DFT results

* Mo(HI)(NH)I3/β-Mo2N(001) (mixed Mo/N termination): optB88-vdW//rev-vdW-DF2 (remark: the same calculation in rev-vdW-DF2 missed its lab check; the program warned about an electronic state; some starts fell apart, so it may be short-lived) energy of formation from Mo(s), HI(g), NH3(g) and H2(g) -6.76 eV
* InGaZnO4 (amorphous, low density, 4.75 g/cm³), O atom (bonded to 1 In, 1 Ga and 2 Zn; 3.99 Å from the defect) at interstitial H (charge +1; as a hydroxyl; nearest metals Ga at 2.4 Å, In at 2.6 Å, Zn at 2.8 Å, Ga at 3.2 Å and Zn at 3.3 Å): LAK on r2SCAN geometries (remark: such values missed their lab check; a learned potential made the glass) nuclear quadrupole coupling constant C_Q of ¹⁷O 1.74 MHz
* rupture of the B–O bond of B(OH)2-OSi(OH)3 (a molecular model of borosilicate glass) by the NH2O⁻ anion in water, 3 additional explicit water molecules, 1 M etchant, associative mechanism: PBE0-D3(BJ)/SMD//B3LYP-D4 (remark: this method missed its lab check) effective activation Gibbs energy at 25 °C (maximum rise above the lowest preceding minimum, reactants included) 48.9 kJ/mol, log10 of the per-bond transition state theory rate in s⁻¹ at 25 °C in 1 M etchant 4.2
* 4H-carborundum, vacancy–Si complex (Vac_{C}–Si_{C}), 4H polytype, charge +2, C1 symmetry, atom: the defect's Si, with 4 Si as neighbours: r2SCAN highest single-atom vibrational wavenumber with all other atoms frozen 522 1/cm, single-atom vibrational frequency along the axis of intermediate stiffness with all other atoms frozen 500 1/cm, Einstein wavenumber along the softest principal axis (all other atoms fixed) 464 1/cm
* SiF on Rh(211): rev-vdW-DF2 net QTAIM charge on the adsorbate 0.59 e, work-function difference between the surface with and without the adsorbate, one adsorbate per 1.07 nm² 0.25 eV, highest-frequency harmonic mode of the adsorbate 832 1/cm
* dissociative attachment process e + HfCl3I → I + HfCl3⁻ in the gas phase: PBE0-D3(BJ)//ωB97X-D3(BJ) (remark: not checked against measurements) thermodynamic threshold energy at 0 K 2.50 eV
* a 3-atom Bi cluster on bare AlN(10-10), lowest heaped or upright form: r2SCAN+rVV10 minimum Bi-Bi interatomic distance in the cluster 2.86 angstrom, d_min to surface N 2.24 angstrom, net atomic charge summed over the cluster, Bader method -0.16 e, sum of the Hirshfeld spin moments of the cluster atoms 0.8 μB, energy to detach the cluster from the support with its shape held frozen (positive if bound) 3.21 eV
* carbon (Fd-3m, #227), substitutional Ge, uncharged: PBEsol Ge-C bond length (4 nearest C atoms) 1.78 angstrom, Ge–C stretching force constant for the 4 nearest C neighbors 30.2 eV/Å²
* interstitial hydrogen in amorphous indium gallium oxide (In:Ga = 3:1), q = -1, H–In = 1.84 and 2.00 Å, nearest O at 2.33 Å from H: r2SCAN (remark: a learned potential made the glass; this method's wavenumbers just missed their lab check) largest harmonic wavenumber of the hydrogen vibrations 1489 1/cm, Bader charge on H -0.44 e
* clean α-Al2O3(0001) slab, N atom (bonded to 2 C and Si, and to Al of the surface; one of 2 alike) of intact adsorbed SiH(NMe2)3, at a coverage of 0.73/nm²: r2SCAN+rVV10 bond length d(N-C) 1.50 angstrom, bond length d(N-Si) 1.85 angstrom, N–Al bond length to the surface 2.02 angstrom, z − z(top heavy atom of the adsorbate-free surface) 2.3 angstrom
* indium zinc oxide (amorphous, 1 In per 3 Zn), Zn atom (bonded to 4 O; 3.52 Å from the defect) at an O vacancy (charge +2; the missing O was bonded to 2 In and 2 Zn; nearest metals In at 2.1 Å, Zn at 2.6 Å, Zn at 2.6 Å, In at 2.7 Å and Zn at 3.2 Å): HSE06 on r2SCAN geometries (remark: such values missed their lab check; a learned potential made the glass; includes a lasting rearrangement of the glass) ⁶⁷Zn C_Q -9.2 MHz
* a free-standing (001) film of 6 cation layers cut from tetragonal (P42/nmc) ZrO2, indexed on a 3.6 × 3.6 × 5.2 Å cell, at +3% biaxial strain, bare, held to its symmetry: PBEsol on r2SCAN+rVV10 geometries (remark: not checked against measurements) energy of the bulk counterpart under the same strain above the strain-free bulk P21/c phase 196.9 meV per cation
* Cl in place of Al at the Σ = 5 (310) symmetric tilt grain boundary (tilt axis [001]) in θ-CuAl₂, 0.91 nm² per solute atom: PBEsol (remark: not checked against measurements) change in ideal work of separation per segregant atom, Rice-Wang thermodynamic model, segregant remaining at its as-fractured site (negative if embrittling) -1.58 eV
* gaseous bis(tert-butylimido)bis(dimethylamido)tungsten (W(NtBu)2(NMe2)2), N atom (bonded to 2 C and W; one of 2 alike), molecule in isolation: r2SCAN+rVV10 bond length d(N-C) 1.45 angstrom, bond length d(N-W) 1.97 angstrom
* gas-phase protolysis Co(acac)2 + HCOOH → Co(HCOO)(acac) + Hacac, Hacac: acetylacetone (enol), acac: acetylacetonate: PW6B95-D3(BJ)//ωB97X-D3(BJ) (remark: the same calculation in ωB97M-V missed its lab check on activation energies; the saddle lies below the separated products) enthalpic barrier on the quartet potential energy surface at 298 K with respect to infinitely separated reactants -7.7 kJ/mol
* B3Nb2 (Cmcm, #63), (010)-oriented single crystal, current direction [001], completely diffuse boundary scattering at the surfaces: r2SCAN + a Boltzmann size-effect model (remark: not checked against measurements; its bulk resistivity comes from a calculation that missed its lab check) line resistivity at 295 K (5 nm CD, aspect ratio 1) 23.6 μΩ-cm, line resistivity at 295 K (10 nm CD, aspect ratio 1) 16.1 μΩ-cm, line resistivity at 295 K (20 nm CD, aspect ratio 1) 12.3 μΩ-cm